Simulation summary

MS0 gives the (001) surface plane of RuMgO4 (space group P2_1/c) (7.5 Å thick) (remark: doubtful: it includes the strain energy of another functional's geometry) a surface energy of 1.13 J/m2.
GGA-PBEsol gives the (100) surface plane of Sn3Ag8 (space group C2/m) (4.5 Å thick) a surface energy of 0.97 J/m2.
HSE06 hybrid DFT gives the (11-20) surface plane of PdCo6Fe (space group P3m1) (3.8 Å thick) (remark: doubtful: it includes the strain energy of another functional's geometry) a surface energy of 1.60 J/m2.
r²SCAN+SOC predicts that the (100) surface of Y2Pt2Bi (space group P4/mbm) (7.9 Å film) (remark: doubtful: it includes the strain energy of another functional's geometry) has a surface energy of 1.21 J/m2.
DFT-LDA gives the (111) surface plane of In8ZnAg3 (space group Pm-3m) (11.3 Å thick) (remark: doubtful: it includes the strain energy of another functional's geometry) a surface energy of 0.72 J/m2.
MACE-MPA-0 (machine-learned potential) predicts that the (110) surface plane of BiNbZr2 (space group P4/mmm) (7.8 Å thick) has a surface energy of 1.14 J/m2.
GGA-PBEsol predicts that the (110) surface plane of Pt5TiMg4 (space group P4/mmm) (6.2 Å thick) has a surface energy of 1.64 J/m2.
SCAN+rVV10 gives the (100) surface of LaRhGa3 (space group I4mm) (8.6 Å film) (remark: doubtful: it includes the strain energy of another functional's geometry) a surface energy of 1.36 J/m2.
DFT-LDA predicts that the (10-11) surface plane of MoTa4 (space group R-3m) (11.5 Å thick) (remark: doubtful: it includes the strain energy of another functional's geometry) has a surface energy of 3.17 J/m2.
HSEsol predicts that the (001) surface plane of Co8W (space group I4/mmm) (5.2 Å thick) (remark: doubtful: it includes the strain energy of another functional's geometry) has a surface energy of 2.29 J/m2.
MS-PBEl gives the (100) surface plane of GaCuPt2 (space group I4/mmm) (6.0 Å thick) (remark: doubtful: it includes the strain energy of another functional's geometry) a surface energy of 1.80 J/m2.
BEEF-vdW gives the (10-10) surface plane of Ga5IrZr3 (space group P-62m) (23.0 Å thick) (remark: doubtful: it includes the strain energy of another functional's geometry) a surface energy of 1.42 J/m2.
MACE-MPA-0 (machine-learned potential) predicts that the (110) surface of AgInSn2 (space group P4/mmm) (7.0 Å film) has a surface energy of 0.37 J/m2.
HISS+SOC predicts that the (11-20) surface plane of Ga2Cu2ScMg (space group P-3m1) (4.2 Å thick) (remark: doubtful: it includes the strain energy of another functional's geometry) has a surface energy of 1.35 J/m2.
GGA-PBEsol predicts that the (010) surface plane of MoCrAs2 (space group Pmc2_1) (18.7 Å thick) has a surface energy of 2.53 J/m2.
MS-PBEl predicts that the (110) surface plane of AlZnPdTi (space group F-43m) (10.9 Å thick) (remark: doubtful: it includes the strain energy of another functional's geometry) has a surface energy of 1.42 J/m2.
PET-MAD-S 1.6 (machine-learned potential) gives the (11-20) surface plane of Rb4SeTe (space group R-3m) (11.6 Å thick) a surface energy of 0.23 J/m2.
HSE06 hybrid DFT predicts that the (110) surface plane of Ag3RbTe2 (space group C2/m) (8.7 Å thick) (remark: doubtful: it includes the strain energy of another functional's geometry) has a surface energy of 0.23 J/m2.
GGA-PBEsol predicts that the (110) surface of Mg5Zn (space group P4/mmm) (4.5 Å film) has a surface energy of 0.79 J/m2.
GGA-PBEsol gives the (010) surface plane of AgNiSe3 (space group C2/m) (5.8 Å thick) a surface energy of 0.64 J/m2.
SCAN predicts that the (001) surface plane of rock-salt KBr (space group Fm-3m) (16.4 Å thick) has a surface energy of 0.14 J/m2.
GGA-PBEsol predicts that the (010) surface of ScNb2O6 (space group P21/c) (7.1 Å film) has a surface energy of 0.96 J/m2.
GGA-PBEsol gives the (001) surface plane of GaNi3Mn (space group C2/c) (8.2 Å thick) a surface energy of 1.95 J/m2.
DFT-LDA predicts that the (001) surface plane of CrW (space group Imma) (8.5 Å thick) (remark: doubtful: it includes the strain energy of another functional's geometry) has a surface energy of 3.52 J/m2.
WC gives the (11-20) surface plane of InSr3O (space group P6_3/mmc) (10.9 Å thick) (remark: doubtful: it includes the strain energy of another functional's geometry) a surface energy of 0.89 J/m2.
GGA-PBEsol predicts that the (010) surface plane of HgCu2GeS3Te (space group Cm) (4.0 Å thick) has a surface energy of 0.44 J/m2.
PET-MAD-S 1.6 (machine-learned potential) gives the (101) surface plane of Pt4Ta (space group I4/m) (13.3 Å thick) a surface energy of 2.40 J/m2.
PET-OMat-S (machine-learned potential) gives the (110) surface plane of Pd4RhY5 (space group P4/mmm) (4.9 Å thick) a surface energy of 0.90 J/m2.
GGA-PBEsol predicts that the (101) surface plane of Mn2TaTi3 (space group P4/mmm) (11.3 Å thick) has a surface energy of 2.56 J/m2.
MACE-MPA-0 (machine-learned potential) predicts that the (10-10) surface plane of RhScAs (space group P-62m) (22.7 Å thick) has a surface energy of 1.42 J/m2.
GGA-PBEsol predicts that the (110) surface plane of ZnPt4Co (space group P4/mmm) (7.7 Å thick) has a surface energy of 2.24 J/m2.
vdW-DF2 predicts that the (001) surface plane of Pt8Fe2Mn (space group C2/m) (11.8 Å thick) (remark: doubtful: it includes the strain energy of another functional's geometry) has a surface energy of 1.25 J/m2.